Mo₂C (Pbcn, No. 60), Ni diffusing interstitially, a < c < b by r2SCAN → net Bader charge of the Ni atom in the transition state -0.07 e, Ni magnetic moment at the saddle point 0.0 μ_B, relaxation volume at the saddle point 13.7 Å^3, shortest Ni-C interatomic distance at the saddle point 1.99 Å, shortest Ni-Mo interatomic distance at the saddle point 2.22 Å
CuAl2 (I4/mcm), Ni migration by the vacancy mechanism, on Al's site, paired with a vacancy of Al by r2SCAN → Bader charge on Ni in the most stable configuration -1.63 e, magnetic moment of Ni in the lowest-energy state 0.0 μ_B, defect relaxation volume in the ground state -3.3 Å^3, minimum Ni-Al distance in the ground state 2.39 Å, minimum Ni-Cu distance in the ground state 2.48 Å
bare, unpassivated (110) NiAl, surface Ni atom (bonded to 6 Al and 4 Ni, and to Si of the adsorbate; 0.1 Å below the adsorbate-free surface's top heavy atom; one of 2 alike) beside intact adsorbed SiCl2, θ = 1.08 nm⁻² by r2SCAN on r2SCAN+rVV10 geometries → ground-state Bader charge of Ni -1.61 e, Bader atomic charge q(Ni) in the core-hole final state, hole charge counted -0.84 e
one Ni atom on free-standing monolayer h-BN with a single B vacancy whose 3 rim atoms are replaced by O, adsorbed state, relaxed by r2SCAN+rVV10 → electrons lost by Ni according to Bader charge analysis 0.05 e, m_Hirshfeld(Ni) 1.83 μ_B, total spin moment M_tot 2 μ_B, nearest-neighbor Ni–O distance 2.14 Å
gaseous bis(1-dimethylamino-2-propoxo)nickel (Ni(dmap)2), Ni atom (bonded to 2 O and 2 N), isolated gas-phase molecule by r2SCAN on r2SCAN+rVV10 geometries → ground-state Bader charge of Ni 0.88 e, Bader atomic charge q(Ni) in the core-hole final state, hole charge counted 1.00 e
Rh (Fm-3m), Ni on Rh's site at the intrinsic stacking fault on (111) by r2SCAN → Bader charge on Ni at the site closest to the fault plane 0.26 e, nearest-neighbor distance of Ni on the site nearest the fault plane 2.665 Å, QTAIM charge of Ni at a site remote from the fault 0.26 e, nearest-neighbor distance of Ni far from the fault 2.668 Å, relaxation volume Ω_rel in the bulk-like region distant from the fault -2.4 Å^3
bare NiSi(010), in the setting Pnma, whose b is the shortest axis, surface Ni atom (bonded to 6 Si, and to Ru of the adsorbate; 1.5 Å below the adsorbate-free surface's top heavy atom) beside reacted RuO4 (split into O3Ru (on Ni and Si) and O (on Si)), coverage 0.89 per nm² by r2SCAN on r2SCAN+rVV10 geometries (remark: the thin slab distorts; the surface is metastable, as it has a lower form; other products may be lower) → ground-state Bader charge of Ni -0.61 e, Bader atomic charge q(Ni) in the core-hole final state, hole charge counted -0.18 e
TaSi₂ (P6₂22, No. 180), vacancy-mediated Ni diffusion, Ta-site substitutional–vacancy pair, vacancy also on the Ta site by r2SCAN → Bader charge on Ni in the most stable configuration -0.21 e, magnetic moment of Ni in the lowest-energy state 0.0 μ_B, defect relaxation volume in the ground state -7.4 Å^3, minimum Ni-Si distance in the ground state 2.39 Å, minimum Ni-Ta distance in the ground state 2.91 Å
one nickel atom on an unsupported, defect-free monolayer of InSe, adsorbed state, relaxed by r2SCAN+rVV10 → electrons lost by Ni according to Bader charge analysis 0.05 e, m_Hirshfeld(Ni) 0.00 μ_B, total spin moment M_tot 0 μ_B, nearest-neighbor Ni–Se distance 2.38 Å, nearest-neighbor Ni–In distance 2.57 Å
MoSi₂ (I4/mmm, No. 139), Ni-on-Mo substitution by r2SCAN → QTAIM atomic charge q(Ni) -0.16 e, Ni magnetic moment 0.0 μ_B, V_rel -2.5 Å^3, shortest Ni-Si interatomic distance 2.57 Å, shortest Ni-Mo interatomic distance 3.21 Å
isolated Ni atom on defective free-standing ML 1T-HfS₂ (one V_S, upper S sublayer), adsorption from the upper side, relaxed by r2SCAN+rVV10 → electrons lost by Ni according to Bader charge analysis -0.65 e, m_Hirshfeld(Ni) 0.00 μ_B, total spin moment M_tot 0 μ_B, nearest-neighbor Ni–Hf distance 2.56 Å
Ta₂C (P3̄m1, No. 164), Ni diffusing interstitially by r2SCAN → Bader charge on Ni in the most stable configuration -1.58 e, magnetic moment of Ni in the lowest-energy state 0.0 μ_B, defect relaxation volume in the ground state 14.0 Å^3, minimum Ni-Ta distance in the ground state 2.26 Å, minimum Ni-C distance in the ground state 2.51 Å